When a substitutional Pd impurity in silicon (charge -1, spin 1/2, about C1 symmetry, nucleus: Si with 3 Si at 2.34 to 2.37 Å and 1 Pd at 2.35 Å, 2.35 Å from the atom with the most spin) is calculated with PBEsol on HSE06 geometries (remark: not the lowest state that a search found; the ground state is unsure; rough, as it's sensitive to the k-mesh; the isotropic part lacks core polarization), the ²⁹Si a_iso is -65.1 MHz and the A_dip(²⁹Si) (A∥ = A_iso + 2A_dip) is -13.4 MHz.